Computed values

Within r²SCAN+rVV10, the etch step (*Ge)(*GeH)2Ge• + CH3F(g) → (*Ge)(*GeH)2GeF + CH3(g) (the dangling bond taking F from CH3F) on H-terminated Ge(110) (one H per surface Ge atom) (supercell cross-section 1.36 nm²) (remark: its k-points omit Γ, so the gap may be too wide) is found to have a position of the slab's lowest empty electronic level after the step and loss of any gaseous product (vacuum level set to zero) of -3.05 eV.